Simulation summary

surface decomposition of TaCl4* to TaCl3* + Cl* on the Si termination of TaSi2(10-12) by harmonic transition-state theory on optB88-vdW//rev-vdW-DF2 (remark: the same calculation in rev-vdW-DF2 missed its lab check on barriers) => log10 of the forward rate constant in s⁻¹ (200 °C) 12.5, log10 of the forward rate constant in s⁻¹ (300 °C) 12.5, log10 of the forward rate constant in s⁻¹ (400 °C) 12.5
surface reaction CH2C* + O* ⟶ CHC* + OH* on the Rh(211) slab by harmonic transition-state theory on rev-vdW-DF2 (remark: this method missed its lab check on barriers) => log10 of the forward rate constant in s⁻¹ (200 °C, per site at unit coverages) 1.1, log10 of the forward rate constant in s⁻¹ (300 °C, per site at unit coverages) 3.1, log10 of the forward rate constant in s⁻¹ (400 °C, per site at unit coverages) 4.6, log10 of the backward rate constant in s⁻¹ (300 °C, per site at unit coverages) -2.1
amorphous SiO2 with 4.1 OH per nm², MoCl5 adsorbed on a full inhibitor layer of (3-aminopropyl)triethoxysilane (bound by APTES + H* → SiC7H18NO2* + C2H6O; 1.4 per nm²), less one molecule per cell,, 1.45 nm² cell, gas at 10 Pa by transition-state theory on r2SCAN+rVV10 (remark: not checked against measurements; one patch of a glass that a learned potential made; the slab has a lower form; with estimated vibrations) => log10 of the equilibrium fractional coverage by the intact molecule, ignoring reactions (400 °C) -2.8
Hf(OEt)4 adsorbed on bare Mo(110), coverage 0.65 per nm², intact by r2SCAN+rVV10 => net Bader charge on the adsorbate -0.48 e, work function change on adsorption -1.09 eV
4H-carborundum, indium-for-carbon substitution, polytype 4H, site C_h, q = -1, N_def = 1E20 cm^-3, carrier scattering excluded by HSE06 (partly with r2SCAN force constants) + T-matrix and Boltzmann transport (remark: the same calculation in r2SCAN missed its lab check on dopants that give free carriers; the defect's scattering is probably a little low; from a small supercell, whose images affect the defect strongly) => lattice thermal conductivity at 300 K (perpendicular to c) 148 W/(m K), lattice thermal conductivity at 300 K (along c) 135 W/(m K)
SiH3OC(CH3)(CHC(CH3)(O))_ad → acac_ad + SiH3_ad on RhSi(011) (MnP prototype, Si termination, b < a < c), acac: acetylacetonate by rev-vdW-DF2 (remark: this method missed its lab check; DFT didn't follow the whole path) => energy of the transition state relative to the gas-phase reactant -1.11 eV
H3O⁺-mediated Si–C bond hydrolysis in SiF3–CH3 (low-k SiCOH cluster model) in aqueous solution, extra explicit waters: 4, etchant: 1 M, mechanism: associative by LC-ωPBE-D3(BJ)/SMD//B3LYP-D4 (remark: this method missed its lab check; probably too high, as the hydronium must stay beside the bond) => Gibbs energy of the reactant complex relative to the separated reactants (25 °C) 31.7 kJ/mol, Gibbs energy of the first transition state relative to the separated reactants (Si-O forms and H transfer, 25 °C) 74.6 kJ/mol, Gibbs energy of the intermediate relative to the separated reactants (adduct, 25 °C) 68.0 kJ/mol, Gibbs energy of the second transition state relative to the separated reactants (Si-O forms, Si-C breaks and H transfer, 25 °C) 168.0 kJ/mol, Gibbs energy of the product complex relative to the separated reactants (25 °C) -35.3 kJ/mol
vapor-phase MoO(OH)2 splitting into neutral MoO(OH) and OH fragments by ωB97M-V//ωB97X-D3(BJ) (remark: not checked against measurements; a ground state's spin is unsure) => bond dissociation energy at 0 K 4.39 eV
aqueous oxidation of the Si-H bond of Si(SiH3)3-H (a cluster model of silicon) by H2O2 with NH3, 3 extra waters included explicitly, relative to the preassociated etchant at 1 M, multistep oxidation path by ωB97M-V/SMD//B3LYP-D4 (remark: this method missed its lab check; probably too high, as this functional overestimates saddles with a long O-O bond) => electronic energy of the second transition state relative to the separated reactants (H-O forms, Si-H breaks and O-O breaks) 74.7 kJ/mol
diamond (carbon), aluminum–oxygen complex (Al_C–O_C), lowest-energy structure taken separately for each charge by HSE06 hybrid DFT => transition level above the valence band top at a hydrostatic volume change of -1.5% (0/-1) 2.946 eV, transition level above the valence band top at a hydrostatic volume change of +1.5% (0/-1) 2.976 eV, transition level above the valence band top at -2% biaxial strain in the (001) plane in the most favourable orientation (0/-1) 2.485 eV, transition level above the valence band top at +2% biaxial strain in the (001) plane in the most favourable orientation (0/-1) 2.610 eV, transition level above the valence band top at -1% strain under uniaxial stress along [110] in the most favourable orientation (0/-1) 2.772 eV, transition level above the valence band top at +1% strain under uniaxial stress along [110] in the most favourable orientation (0/-1) 2.861 eV
dissociative electron ionisation of isolated Mo(CO)(NO) (products: Mo(CO), NO⁺, 2 e⁻) by r2SCAN-D4//ωB97X-D3(BJ) (remark: not checked against measurements; a ground state's spin is unsure) => thermochemical threshold energy at 0 K 12.84 eV
ordered Mg0.5Hg0.5 (Pm-3m), structure optimized with r2SCAN by HSE06 hybrid DFT => product ρλ of resistivity and mean free path (constant mean free path) 8.08 ×10⁻¹⁶ Ω m²
stack of two identically oriented MoS2 monolayers with an interlayer registry halfway between AbA BcB and AbA CaC, notation starts at the bottom, capitals mark anions, charge added by symmetric dual gating, carriers thermalized at 300 K, structure kept fixed by rev-vdW-DF2 with spin-orbit coupling (remark: not checked against measurements) => electronic free energy relative to AbA BcB stacking with 3×10¹³ holes per cm² 17.36 meV per unit cell, electronic free energy relative to AbA BcB stacking with 1×10¹³ holes per cm² 16.68 meV per unit cell, electronic free energy relative to AbA BcB stacking with 0.3×10¹³ holes per cm² 16.37 meV per unit cell, electronic free energy relative to AbA BcB stacking with no carriers 16.23 meV per unit cell, electronic free energy relative to AbA BcB stacking with 0.3×10¹³ electrons per cm² 16.24 meV per unit cell, electronic free energy relative to AbA BcB stacking with 1×10¹³ electrons per cm² 16.26 meV per unit cell
substitutional defect Bi_Ga in an unsupported GaS sheet one monolayer thick by r2SCAN+rVV10 (remark: a lower bound, as the guest's own compounds aren't counted; not checked against measurements) => formation energy when neutral (Ga-rich, with Bi from solid Bi) 2.73 eV, formation energy when neutral (S-rich, with Bi from solid Bi) 1.27 eV
HBr/(2×1)-O/W(110) with half a monolayer of threefold-site O, adsorbed without dissociation, 0.88/nm² by r2SCAN+rVV10 (remark: not checked against measurements; at best metastable, as a reacted form is lower in r2SCAN+rVV10) => adsorption energy (negative if bound) -0.39 eV
gas-phase dissociative ionization e⁻ + CuCl(C2Me2) → Cu(C2Me2)⁺ + Cl + 2 e⁻, C2Me2: 2-butyne by ωB97M-V//ωB97X-D3(BJ) (remark: not checked against measurements) => thermochemical threshold energy at 0 K 10.66 eV
corundum (aluminum(III) oxide), zinc interstitial defect, charge state +2, free-carrier scattering neglected, directionally averaged by HSE06 (partly with r2SCAN force constants) + T-matrix and Boltzmann transport (remark: the same calculation in r2SCAN missed its lab check on dopants that give free carriers; the defect's scattering is probably a little low) => lattice thermal conductivity at 300 K (1e17 defects/cm³) 37.3 W/(m K), lattice thermal conductivity at 300 K (1e18 defects/cm³) 37.2 W/(m K), lattice thermal conductivity at 300 K (1e19 defects/cm³) 35.8 W/(m K), lattice thermal conductivity at 300 K (1e20 defects/cm³) 27.8 W/(m K), lattice thermal conductivity at 300 K (1e21 defects/cm³) 14.1 W/(m K)
amorphous HfO2 with 6.7 F per nm², reaction Hf(OCH3)3* + F* + Si(CH3)3(OCH3)(g) → Hf(OCH3)4* + SiF(CH3)3(g) at a top Hf atom (originally bonded to 5 F and 1 O), 1.19 nm² cell by RPBE//r2SCAN+rVV10 (remark: not checked against measurements; one patch of a glass that a learned potential made; the surface is metastable, as it has a lower form) => reaction energy of the ligand's uptake 0.00 eV
breaking of the silicon-silicon bond in Si(OH)3-SiH3 (a molecular model of silicon) by the F⁻ ion in water, no further explicit waters, etchant at 1 mol/L, associative path by r2SCAN-D4/SMD//B3LYP-D4 (remark: this method missed its lab check; with so few waters the separated reactants lie too high, so the etchant seems too reactive) => Gibbs energy barrier at 25 °C (largest rise from the reactants or any minimum reached first) 24.4 kJ/mol, log10 of the Eyring rate per bond in s⁻¹ (25 °C, 1 mol/L of etchant) 8.5
t-Hf0.5Zr0.5O2 (P42/nmc) with 3.12% N on the anion sites and 1.56% compensating O vacancies (per O site), unstressed, disorder represented by a single Hf16Zr16O61N2 quasirandom cell by HSE06 on r2SCAN+rVV10 geometries (remark: not checked against measurements) => calculated band gap (counting any defect levels) 5.18 eV
dissociative electron ionisation of isolated HfF4(NH3) (products: HfF4, NH3⁺, 2 e⁻) by ωB97M-V//ωB97X-D3(BJ) (remark: not checked against measurements) => thermochemical threshold energy at 0 K 11.14 eV
atomic O adsorbed on Ru/Si-terminated CsCl-type RuSi(110) precovered with 13.4 O per nm², periodic surface cell of 0.97 square nanometres by rev-vdW-DF2 (remark: this method missed its lab check on clean surfaces; the surface itself rearranges; the layer rearranges into a lower form than its reference; may include a further rebuilding of the surface) => formation energy (against H2O(g) and H2(g)) -0.53 eV, change in adsorption energy from the clean surface (positive if weaker) -0.30 eV
O-vacancy defect near the interface of an amorphous HfO2 film on amorphous InGaZnO4, 0.7 Å into the amorphous HfO2 from interface 2, total charge 0, reaction: the O vacancy + H2 → 2 H on its cations by RPBE + transition-state theory with a kT/h prefactor (remark: one path at one site in one model; a lower spin state wasn't relaxed; not checked against measurements) => log10 of the zero-point-corrected reverse rate per second (at 125 °C) 5.6, log10 of the zero-point-corrected reverse rate per second (at 400 °C) 8.8
InGaZnO4 (P2/m), interstitial F next to interstitial H, Ga and Zn ordered in rows, charge 0, C1 symmetry, local vibrational mode: the 2nd highest of 6, a bend or wag of H across its bond to O by r2SCAN meta-GGA => harmonic wavenumber 1054 cm-1, harmonic wavenumber (84-site cell, one k-point) 1071 cm-1, harmonic wavenumber (¹⁸O in place of ¹⁶O at an O 0.97 Å from the defect's H) 1051 cm-1
gaseous TaF4(OH) by PBE0-D3(BJ) => shortest Ta-F distance (centre to ligand) 1.850 Å, longest Ta-F distance (centre to ligand) 1.885 Å, Ta-O distance (centre to ligand) 1.867 Å, intrinsic atomic orbital charge on the central Ta 2.20 e, Bader charge on the central Ta 3.21 e
polar orthorhombic (Pca21) ZrO2 with In on 6.25% of the cation sites and compensating vacancies on 1.56% of the O sites, (001) film at -2% biaxial strain, one quasi-random Zr30In2O63 cell by DFT (PBEsol) (remark: not checked against measurements) => mean static permittivity (at fixed strain) 24.4, static permittivity normal to the film (at fixed strain) 27.3, mean optical permittivity 5.46, static permittivity along the long axis a (at fixed strain) 20.8, static permittivity along b (at fixed strain) 25.2, static permittivity along the polar axis c (at fixed strain) 27.3
isolated neutral K–Se atom pair, vs. Ecm, classical scattering on the repulsive part of V(r), lowest state found by scalar-relativistic ωB97M-V (remark: not checked against measurements) => momentum-transfer cross section (at 100 eV) 4.03 Å², momentum-transfer cross section (at 300 eV) 2.36 Å², momentum-transfer cross section (at 1000 eV) 1.14 Å², momentum-transfer cross section (at 3000 eV) 0.555 Å²
gaseous MoF5(NHMe), name: pentafluoro(methylamido)molybdenum by ωB97M-V//ωB97X-D3(BJ) => N 2p share of the orbital emptied by vertical ionization 55 %, F 2p share of the orbital emptied by vertical ionization 15 %, Mo 4d share of the orbital emptied by vertical ionization 14 %, H 1s share of the orbital emptied by vertical ionization 9 %, C 2p share of the orbital emptied by vertical ionization 5 %, root-mean-square radius of the orbital emptied by vertical ionization 1.7 Å
amorphous In-Zn oxide (In:Zn = 1:5), Zn atom (bonded to 4 O; 3.08 Å from the defect) at an O vacancy holding two H (charge 0; as two H on metals; the missing O was bonded to 3 In; nearest metals In at 2.0 Å, In at 2.3 Å, In at 2.8 Å, Zn at 3.5 Å and Zn at 3.6 Å) by HSE06 on r2SCAN geometries (remark: such values missed their lab check; a learned potential made the glass) => quadrupole coupling C_Q of ⁶⁷Zn 28.3 MHz
Al3Sc (scandium trialuminide) (Pm-3m), silver-for-scandium substitution, rich conditions defined by equilibrium with the elemental solids or by vacancy formation energies falling to zero, other intermetallic or compound phases disregarded by r2SCAN meta-GGA (remark: not checked against measurements) => solution energy (Al-rich, Ag from bulk Ag) 1.05 eV, solution energy (Sc-rich, Ag from bulk Ag) 3.02 eV
gaseous MoO(OEt)⁺, cation of: ethoxooxomolybdenum by ωB97M-V//ωB97X-D3(BJ) => ground-state spin multiplicity 3
clean Cu(111) vs. amorphous SiO2 with 4.1 OH/nm², initial uptake of dichlorobis(cyclopentadienyl)hafnium after the inhibitor acetylacetone (enol) (100 Pa; a layer with a one-molecule gap in each cell wherever it stays), partial pressure of the precursor: 10 Pa by transition-state theory on r2SCAN+rVV10 (no better than guessing on published processes) (remark: this method missed its lab check on sticking probabilities; first steps on ideal surfaces, not a film's selectivity; one patch of a glass that a learned potential made; the limits are for a further step that takes 1 s or no time; the reference surface relaxed to a lower form; the slab has a lower form; this approach missed its lab check on selectivity; uptake on Cu(111) is rough; uptake on SiO2 may be too low) => lower limit of log10 of the uptake rate on Cu(111) over that on SiO2 (150 °C) -11.7, lower limit of log10 of the uptake rate on Cu(111) over that on SiO2 (250 °C) -9.7, lower limit of log10 of the uptake rate on Cu(111) over that on SiO2 (350 °C) -9.8, upper limit of log10 of the uptake rate on Cu(111) over that on SiO2 (150 °C) 1.4, upper limit of log10 of the uptake rate on Cu(111) over that on SiO2 (250 °C) 1.6, upper limit of log10 of the uptake rate on Cu(111) over that on SiO2 (350 °C) 1.7